{"compound": "AlMe3 adsorbed on bare Si0.5Ge0.5(100), with buckled dimers (p(2×2))", "system": "coverage 0.82 per nm², reacted: split into AlC2H6 (on Ge and Si) and CH3 (on Si), 1 Al-C bond opened", "method": "rev-vdW-DF2//r2SCAN+rVV10", "remark": "the same calculation in r2SCAN+rVV10 missed its lab check; one random arrangement of the alloy", "reactive adsorption energy (against half a free Al2Me6 molecule) [eV]": -1.51}
{"compound": "MoSi2", "space_group": "I4/mmm", "system": "free-standing 1.17 nm thick (001) film, 9 atomic layers, both faces Si-terminated and cut 1.29 Å above the next Mo layer, with 9.7 Cl atoms/nm² adsorbed in an ordered layer on the top face, 300 K, current along [110]", "method": "RPBE on rescaled r2SCAN geometries", "remark": "not checked against measurements; the adsorbed atoms are so close that they probably repel and overlap", "ballistic conductance per unit width at E − E_F = -0.2 eV [G₀/nm]": 5.74, "ballistic conductance per unit width at E − E_F = -0.1 eV [G₀/nm]": 5.39, "ballistic conductance per unit width at E − E_F = +0.1 eV [G₀/nm]": 6.17, "ballistic conductance per unit width at E − E_F = +0.2 eV [G₀/nm]": 6.34}
{"compound": "amorphous InGaZnO4 of low density (4.75 g/cm³)", "system": "H atom (neighbours Ga at 1.59 Å (which has 3 O), Zn at 2.02 Å (4 O); nearest O at 2.46 and 2.69 Å) at an O vacancy holding one H (charge 0; as H on metal; the missing O was bonded to 2 In, 1 Ga and 1 Zn; nearest metals Zn at 2.0 Å, Ga at 2.2 Å, In at 2.6 Å, In at 2.9 Å and Ga at 3.2 Å)", "method": "LAK on r2SCAN geometries", "remark": "a learned potential made the glass; this form is never the stable one in HSE06", "s-orbital spin population in the atom's PAW sphere [electrons]": 0.002}
{"compound": "amorphous In-Ga-Zn-O (In:Ga:Zn = 1:3:2)", "system": "Ga atom (bonded to 4 O; 3.67 Å from the defect) at an O vacancy (charge +2; the missing O was bonded to 3 Ga; nearest metals Ga at 2.3 Å, Ga at 2.6 Å, Ga at 2.8 Å, Ga at 2.8 Å and Zn at 2.9 Å)", "method": "DFT-r2SCAN", "remark": "such values missed their lab check; a learned potential made the glass; the sign means little, as η is near 1", "C_Q (e²qQ/h) of ⁷¹Ga [MHz]": 17.6, "η_Q": 0.98}
{"compound": "wurtzite AlN alloyed with Sb at 4.17% of the cation sites", "system": "fully relaxed, single Al46Sb2N48 SQS", "method": "r2SCAN+rVV10", "theoretical density [g/cm3]": 3.510, "ω_eff,⊥ of the polar phonons (⊥ c) [cm-1]": 651, "effective polar phonon frequency (∥ c) [cm-1]": 549}
{"compound": "atomic H adsorbed on bare In0.5Ga0.5As(110)", "system": "coverage 0.69 per nm²", "method": "r2SCAN+rVV10", "remark": "the alloy is an ordered stand-in", "shortest H_ads–As_surf bond distance [Å]": 1.51}
{"compound": "amorphous In-Ga-Zn oxide (In:Ga:Zn = 1:1:2)", "system": "O atom (bonded to 1 In, 1 Ga and 2 Zn; 2.84 Å from the defect) at interstitial H (charge -1; as H on metal; nearest metals Zn at 1.7 Å, In at 1.9 Å, Zn at 2.3 Å, Zn at 2.9 Å and Ga at 3.1 Å)", "method": "DFT-r2SCAN", "remark": "not checked against measurements; a learned potential made the glass; usually not the lowest form at this charge; includes a lasting rearrangement of the glass; without the cell's charged background, about 0.2 eV higher per unit of positive charge; with the core hole its sign may differ", "initial-state ΔBE(O 1s) vs. the O mean in the defect-free film [eV]": 0.04, "ΔE_B(O 1s, initial state) with respect to the same site in the defect-free cell [eV]": -0.12}
{"compound": "adsorbate-free Ru(0001)", "system": "C atom (bonded to 3 H and Si; C-Si 1.86 Å; one of 2 alike) of intact adsorbed SiHMe3, at a coverage of 0.99/nm²", "method": "r2SCAN+rVV10", "remark": "at best metastable, as a reacted form is lower", "shortest C–H bond length [Å]": 1.09, "length of the longest carbon–hydrogen bond [Å]": 1.10, "Δz above the uppermost heavy atom of the adsorbate-free surface [Å]": 4.1}
{"compound": "a-SiO2 slab with 4.1 surface OH per nm²", "system": "reaction Ru(tmm)(CO)3 → Ru(tmm)(CO)2* + CO (Ru(tmm)(CO)3 = tricarbonyl(trimethylenemethane)ruthenium) at a full inhibitor layer of (3-aminopropyl)triethoxysilane (bound by APTES + H* → SiC7H18NO2* + C2H6O; 1.4 per nm²), cell footprint 1.45 nm²", "method": "HSE06-D3(BJ)//r2SCAN+rVV10", "remark": "not checked against measurements; one patch of a glass that a learned potential made; other bonds change too; the slab has a lower form", "reaction energy from the separated reactants to the adsorbed products [eV]": 1.20, "reaction energy including product desorption, relative to the separated reactants [eV]": 1.32}
{"compound": "gaseous SnCpCl3⁻", "system": "doublet, anion of: trichloro(cyclopentadienyl)tin", "method": "ωB97X-D3(BJ)", "minimum Cl atomic spin population (Hirshfeld)": 0.04, "maximum Hirshfeld spin population on a single Cl atom": 0.20}
{"compound": "clean copper (111) surface", "system": "reaction Ta(NMe2)5 → C10H29N5Ta* + H* (by C-H scission; Ta(NMe2)5 = pentakis(dimethylamido)tantalum), cell footprint 0.88 nm²", "method": "r2SCAN+rVV10", "remark": "not checked against measurements", "reaction energy from the separated reactants to the adsorbed products [eV]": -0.87}
{"compound": "rhombohedral lanthanum aluminate", "space_group": "No. 167", "system": "aluminum–oxygen divacancy (VAl–VO), most stable configuration of each charge state", "method": "DFT-HSE06", "remark": "rough, as the host's stress is far from linear; not checked against measurements", "hydrostatic strain-induced shift in formation energy for charge state q = -3 at ΔV/V = -1.5%, with E_F at the valence band maximum [meV]": 122, "hydrostatic strain-induced shift in formation energy for charge state q = -3 at ΔV/V = +1.5%, with E_F at the valence band maximum [meV]": -139, "E_form(ε_biax = +2%) − E_form(ε_biax = 0), (001) plane, q = -3, E_F = E_V [meV]": -611, "strain-induced shift in formation energy for the lowest-energy defect orientation, uniaxial stress along [100], -1% strain, q = -3, E_F = E_VBM [meV]": -250, "strain-induced shift in formation energy for the lowest-energy defect orientation, uniaxial stress along [100], +1% strain, q = -3, E_F = E_VBM [meV]": -178}